Crystal, Space group, Case, Method, Remark, Result, observed
Au3Ag2In, P-6m2, -, LDA, -, density of electronic states g(E) within roughly 0.2 eV on either side of the Fermi level 0.266 states/eV per atom, -
YNiCu, P-6m2, -, LDA, -, density of electronic states g(E) within roughly 0.2 eV on either side of the Fermi level 0.664 states/eV per atom; average Fermi velocity 4.079 10⁵ m/s, -
Cu3Cd, Pm-3m, -, GGA-PBEsol, -, "density of electronic states g(E) within roughly 0.2 eV on either side of the Fermi level 0.288 states/eV per atom; Drude ħω_p (rms average over x, y and z) 9.140 eV; ⟨ρλ⟩ (orientational average) 7.121 10⁻¹⁶ Ω m²", -
Cu3Au-type Ni3Sn, -, -1.5% biaxial strain in the (001) plane, GGA-PBEsol, -, density of electronic states g(E) within roughly 0.2 eV on either side of the Fermi level 0.659 states/eV per atom; average Fermi velocity 1.548 10⁵ m/s; E_strained − E_unstrained 4.904 meV per atom; average in-plane stress (σ_xx + σ_yy)/2 (tensile > 0) -4.446 GPa, -
TaSi, I41md, -, r2SCAN+SOC, -, density of electronic states g(E) within roughly 0.2 eV on either side of the Fermi level 0.761 states/eV per atom; average Fermi velocity 2.416 10⁵ m/s, -
TiMo2VSi4, Pmm2, -, r2SCAN+D3(BJ)+SOC, -, density of electronic states g(E) within roughly 0.2 eV on either side of the Fermi level 0.518 states/eV per atom, -
1T-VS2, -, +1.12% shear strain between [11-20] and [0001], rVV10, -, density of electronic states g(E) within roughly 0.2 eV on either side of the Fermi level 0.571 states/eV per atom; average Fermi velocity 3.077 10⁵ m/s; spin polarization near E_F 3.56 %; maximum local spin moment 0.566 μ_B; E_strained − E_unstrained 0.104 meV per atom; shearing stress (τ) 0.169 GPa, -
Ta2ZrMoP4, P3m1, -, HSE, -, density of electronic states g(E) within roughly 0.2 eV on either side of the Fermi level 0.205 states/eV per atom, -
Ir2Rh, Immm, on the lattice of Ir2Ni, BEEF-vdW, -, density of electronic states g(E) within roughly 0.2 eV on either side of the Fermi level 0.969 states/eV per atom; average Fermi velocity 5.446 10⁵ m/s, -
Cu2In3, P-3m1, on the lattice of Pd2In3, r²SCAN, -, "density of electronic states g(E) within roughly 0.2 eV on either side of the Fermi level 0.385 states/eV per atom; Drude ħω_p (rms average over x, y and z) 7.527 eV; intraband plasma frequency ω_p (E ∥ ab) 7.528 eV; Drude plasma energy ħω_p along the c axis 7.526 eV; ⟨ρλ⟩ (orientational average) 10.15 10⁻¹⁶ Ω m²; basal-plane ρλ 10.28 10⁻¹⁶ Ω m²", -
Y2Sc2CSb2, I4/mmm, -, HSE, -, density of electronic states g(E) within roughly 0.2 eV on either side of the Fermi level 0.774 states/eV per atom, -
Ta5Cu, Cmmm, -, HSE, -, density of electronic states g(E) within roughly 0.2 eV on either side of the Fermi level 0.496 states/eV per atom; shear modulus (VRH average) 66.05 GPa; VRH-averaged elastic modulus E 178.3 GPa; Poisson's ratio ν_H in the Hill approximation 0.350; longitudinal sound velocity v_l (polycrystalline) 4.282 km s⁻¹; polycrystalline transverse sound velocity 2.058 km s⁻¹, -
LaMoNAs, P4/nmm, on the lattice of LaRuNAs, r²SCAN, -, density of electronic states g(E) within roughly 0.2 eV on either side of the Fermi level 0.569 states/eV per atom, -
TiAuZnAl, Pmmm, on the lattice of TiAuZnGa, GGA-PBEsol, -, density of electronic states g(E) within roughly 0.2 eV on either side of the Fermi level 0.542 states/eV per atom; average Fermi velocity 4.508 10⁵ m/s, -
Ti2PtPdGa2, P-6m2, at 4 GPa, WC, -, density of electronic states g(E) within roughly 0.2 eV on either side of the Fermi level 0.611 states/eV per atom, -
L21 TiCu2Al, -, +1% biaxial strain in the (110) plane, r2SCAN-L, -, density of electronic states g(E) within roughly 0.2 eV on either side of the Fermi level 0.432 states/eV per atom; average Fermi velocity 4.882 10⁵ m/s; E_strained − E_unstrained 2.114 meV per atom; average in-plane stress (σ_xx + σ_yy)/2 (tensile > 0) 2.687 GPa, -
Hf4InC2Se, P-6m2, -, r²SCAN, -, density of electronic states g(E) within roughly 0.2 eV on either side of the Fermi level 0.167 states/eV per atom, -
fcc Cu, -, -1% uniaxial strain along [110], r²SCAN, -, "density of electronic states g(E) within roughly 0.2 eV on either side of the Fermi level 0.285 states/eV per atom; average Fermi velocity 11.40 10⁵ m/s; Drude ħω_p (rms average over x, y and z) 9.278 eV; ⟨ρλ⟩ (orientational average) 6.563 10⁻¹⁶ Ω m²; E_strained − E_unstrained 0.591 meV per atom; uniaxial stress (tension positive) -1.548 GPa", unstrained Cu (Fm-3m): plasma energy = 8.7 eV (Drude fit with constant interband permittivity)
TiIn, Pmma, on the lattice of TiAl, r²SCAN, -, density of electronic states g(E) within roughly 0.2 eV on either side of the Fermi level 0.844 states/eV per atom; average Fermi velocity 2.585 10⁵ m/s, -
MnGa2Al6, P-62m, -, GGA-PBEsol, -, density of electronic states g(E) within roughly 0.2 eV on either side of the Fermi level 0.348 states/eV per atom, -
Hf2CS MAX phase, P63/mmc, -, r²SCAN, -, density of electronic states g(E) within roughly 0.2 eV on either side of the Fermi level 0.180 states/eV per atom, -
Y2In, P63/mmc, -, LDA, -, density of electronic states g(E) within roughly 0.2 eV on either side of the Fermi level 1.451 states/eV per atom, -
PdSnIn2, Cmmm, -, HSE, -, density of electronic states g(E) within roughly 0.2 eV on either side of the Fermi level 0.385 states/eV per atom; average Fermi velocity 9.028 10⁵ m/s, -
Y2Fe4Si3Ge, Amm2, -, WC, -, density of electronic states g(E) within roughly 0.2 eV on either side of the Fermi level 0.852 states/eV per atom, -
CdAgPt2In2, P-4m2, -, BEEF-vdW, -, density of electronic states g(E) within roughly 0.2 eV on either side of the Fermi level 0.456 states/eV per atom, -
TaV5, Cmmm, on the lattice of TaW5, r²SCAN, -, "density of electronic states g(E) within roughly 0.2 eV on either side of the Fermi level 1.912 states/eV per atom; Drude ħω_p (rms average over x, y and z) 5.623 eV; ⟨ρλ⟩ (orientational average) 5.255 10⁻¹⁶ Ω m²", -
NiCu2In, P4/mmm, -, vdW-DF-C09, -, density of electronic states g(E) within roughly 0.2 eV on either side of the Fermi level 0.484 states/eV per atom; average Fermi velocity 5.912 10⁵ m/s, -
ZrNi2Sn, P63/mmc, on the lattice of ZrNi2Al, WC, -, density of electronic states g(E) within roughly 0.2 eV on either side of the Fermi level 0.711 states/eV per atom, -
VSb2, I4/mcm, -, LDA, -, density of electronic states g(E) within roughly 0.2 eV on either side of the Fermi level 0.838 states/eV per atom, -
W8NbMo, P-1, -, AM05, doubtful, density of electronic states g(E) within roughly 0.2 eV on either side of the Fermi level 0.463 states/eV per atom, -
HfAlC2, P4/mmm, -, GGA-PBEsol, -, density of electronic states g(E) within roughly 0.2 eV on either side of the Fermi level 0.591 states/eV per atom; average Fermi velocity 4.466 10⁵ m/s; shear modulus (VRH average) 114.3 GPa; VRH-averaged elastic modulus E 290.6 GPa; C11 389.2 GPa; C12 152.5 GPa, -
ScZn3, Pm-3m, -, r2SCAN-L, -, density of electronic states g(E) within roughly 0.2 eV on either side of the Fermi level 0.804 states/eV per atom; average Fermi velocity 4.931 10⁵ m/s, -